First-principles data

SiH2(NHtBu)2 adsorbed on Si(110), with one H on each top Si atom, molecular adsorbate, areal density 0.60 nm⁻² by r2SCAN+rVV10 → net Bader charge of the adsorbate -0.01 e, ΔE<sub>vac</sub> on adsorption -0.12 eV
benzene adsorbed on bare monoclinic HfO2(-111), molecular adsorbate, areal density 0.76 nm⁻² by r2SCAN+rVV10 → net Bader charge of the adsorbate 0.05 e, ΔE<sub>vac</sub> on adsorption -0.46 eV